Computed values

(NH4)2PbBiTe2F3 (R3m, No. 160) was studied in HSE06, where its calculated band-gap energy equals 1.84 eV.

Within HSE06, La2NiH6 (I4/mmm, No. 139) is found to have a calculated band-gap energy of 0.00 eV.

Within r²SCAN, Hf2Co2SnSb (P-4m2, No. 115) is found to have a calculated band-gap energy of 0.00 eV.

AgBSe2 (Pna21, No. 33) was studied in HSE06, where its calculated band-gap energy equals 2.74 eV.

Within DD-RSH-CAM with spin-orbit coupling, wurtzite aluminum antimonide (P63mc, No. 186) is found to have a calculated band-gap energy of 1.47 eV. In the lab, AlSb (phase not stated) shows a band gap of 1.6 eV (indirect, approximate absorption edge, optical absorption).

Zr4SiP3 (P-6m2, No. 187) was studied in PBEsol, where its calculated band-gap energy equals 0.00 eV.

Within HSE06, RbLiSi2Te3 (R3c, No. 161) is found to have a calculated band-gap energy of 1.94 eV.

As2O2S (P21/c, No. 14) was studied in HSE06, where its calculated band-gap energy equals 3.72 eV.

Sr2Cu2O5 (P2/c, No. 13) was studied in r²SCANh, where its calculated band-gap energy equals 1.65 eV.

LaTaO4 (lanthanum tantalate) (P21/c, No. 14) was studied in HSE06, where its calculated band-gap energy equals 5.56 eV.

Within an optimally tuned hybrid, AlN (aluminum nitride) (F-43m, No. 216) is found to have a calculated band-gap energy of 5.37 eV. As measured, it has a band gap of 5.4 eV (zincblende, 0 K).

ordered Cd0.5Zn0.5Te (I-42d, No. 122) (start: r²SCAN) was studied in GW (G0W0@r²SCAN), where its calculated band-gap energy equals 2.08 eV.